Calculated properties

HISS run on a Si vacancy near the interface of Al2O3 on Si(001), 3.0 Å into the Si from interface 2, the lower (001) face of Si against Al2O3, at a site bonded to 4 Si, Fermi level at the VBM of Si, against Si (remark: one site in one model; not checked against measurements) finished: defect formation energy in charge state +2 = 4.65 eV, defect formation energy in charge state -1 = 5.62 eV
DD-r2SCAN run on gallium(III) arsenide (GaAs), copper-silicon pair (CuGa–SiAs), most stable configuration of each charge state (remark: the pair may not be bound) finished: lowest principal value of the elastic dipole tensor for q = -3, EF = E_VBM (positive = expansive) = -0.9 eV, elastic dipole P_mid (intermediate eigenvalue, positive for outward expansion of the crystal), charge -3, EF = VBM = -0.9 eV, highest principal component of the elastic dipole tensor, P_max (charge state -3, Fermi level at the valence band maximum, positive for expansion of the host) = -0.6 eV
hybrid DFT (HSE06) run on alpha-arsenic(III) selenide, cobalt interstitial (Coᵢ) (remark: a lower state may be missing; this method missed its lab check on levels) finished: no-phonon line energy for electron trapping by the defect in charge state +2 = 1.48 eV, relaxation energy for electron capture in charge state +2 = 0.12 eV, average phonon energy for electron capture in charge state +2 = 19 meV, lower limit of the Huang-Rhys parameter for electron capture at q = +2 = 6.3, classical activation energy for non-radiative electron capture by a centre of charge +2 = 3.91 eV, PL peak position for radiative electron capture by the +2 charge state = 1.36 eV
RPBE run on Cr diffusion along the (101̄2)[12̄10] symmetric tilt grain boundary in hcp Ru (remark: the same calculation in r2SCAN missed its lab check) finished: energy barrier for migration along [12̄10] of the pair formed by Cr on a Ru site and a Ru vacancy = 2.39 eV, energy barrier for migration along [101̄1̄] of the pair formed by Cr on a Ru site and a Ru vacancy = 2.36 eV, Em(Cr_i) along [12̄10], interstitial or interstitialcy = 0.59 eV
transition-state theory with Eckart tunneling on PBE0-D3(BJ)//ωB97X-D3(BJ) run on protonolysis reaction In(CH₃)₂(OH)(g) + H₂O(g) → In(CH₃)(OH)₂(g) + CH₄(g) (remark: the same calculation in ωB97M-V missed its lab check on rates) finished: log₁₀ of the rate coefficient in cm³ molecule⁻¹ s⁻¹ at 100 °C in the high-pressure limit = -20.8, log₁₀ of the rate coefficient in cm³ molecule⁻¹ s⁻¹ at 200 °C in the high-pressure limit = -19.4, log₁₀ of the rate coefficient in cm³ molecule⁻¹ s⁻¹ at 300 °C in the high-pressure limit = -18.4, log₁₀ of the rate coefficient in cm³ molecule⁻¹ s⁻¹ at 400 °C in the high-pressure limit = -17.6
RPBE//r2SCAN+rVV10 run on InF3(01-12), ligand transfer F* + Ga(CH3)3 → CH3* + GaF(CH3)2, which hands CH3 to a top In atom (originally bonded to 6 F), 1.17 nm² cell (remark: not checked against measurements) finished: ΔE_rxn (separated reactants → separated products) = 0.06 eV, reaction energy before product desorption, relative to the separated reactants = -0.22 eV, E_des(product) = 0.28 eV
harmonic transition-state theory on r2SCAN+rVV10//rev-vdW-DF2 run on the reaction AlH(CH3)2* → AlH(CH3)* + CH3* on Al-terminated θ-CuAl2(001) precovered with 6.8 I per nm², 1.46 nm² cell (remark: the same calculation in rev-vdW-DF2 missed its lab check on clean surfaces' barriers; the surface itself rearranges; an adsorbed state may be short-lived) finished: log10 of the rate constant of the forward reaction in s⁻¹ at 200 °C = 1.8, log10 of the rate constant of the forward reaction in s⁻¹ at 300 °C = 3.6, log10 of the rate constant of the forward reaction in s⁻¹ at 400 °C = 4.8
rev-vdW-DF2 run on surface reaction Rh(CH₂CHCH₂)₃(ads) → Rh(CH₂CHCH₂)₂(ads) + CH₂CHCH₂(ads) on CO-covered Rh(211) (7.3 CO per nm²), 1.78 nm² surface supercell (remark: this method missed its lab check on clean surfaces' barriers; it binds differently on the clean surface; the clean surface's value is doubtful) finished: ΔΔE_TS (covered − clean, each vs. gas phase) = 1.59 eV
ωB97M-V/C-PCM//B3LYP-D4 run on the aqueous oxidation of the Si-H bond of Si(SiH3)2(OH)-H (a cluster model of silicon) by H2O2 with HF, 3 further explicit waters, etchant at 1 mol/L, its parts already together, multistep oxidation (remark: this method missed its lab check; in ωB97M-V/SMD it lies below a neighboring minimum, so is no barrier from that side) finished: relative Gibbs energy of TS1 (Si-O bond forming and H transfer, 25 °C, separated reactants taken as zero) = 74.8 kJ/mol
rev-vdW-DF2 run on MoOCl₄/CH₃-covered tetragonal MoSi₂(112) (Si-terminated, 6.5 CH₃/nm²), 1.24 nm² surface supercell (remark: this method missed its lab check on clean surfaces; the surface itself rearranges; the layer rearranges into a higher form than its reference, and a lower one may exist; an adsorbed state may be short-lived; the layer has a lower arrangement that the search missed; may include a further rebuilding of the surface) finished: energy of adsorption (negative = exothermic) = -1.51 eV
DFT (r2SCAN) run on V_O with added H near the a-SiO₂/a-InGaZnO₄ interface, 3.1 Å into the a-InGaZnO₄ from interface 2 (remark: one site in one model; one charge is only metastable; the glass itself may hold the carrier; the passivant doesn't stay bonded at the defect; an unsure charge correction; its depth differs with its charge; the same calculation in HSE06 missed its lab check) finished: E(+3/+2) − EV, with EV of amorphous InGaZnO₄ = 1.77 eV
RPBE run on CdTe (space group F-43m), in tension along [210], other stresses relaxed finished: true stress at 1% tensile strain = 0.29 GPa, true stress at 2.5% tensile strain = 0.73 GPa, true stress at 5% tensile strain = 1.47 GPa, true stress at 7.5% tensile strain = 2.18 GPa, true stress at 10% tensile strain = 2.84 GPa, true stress at 12.5% tensile strain = 3.43 GPa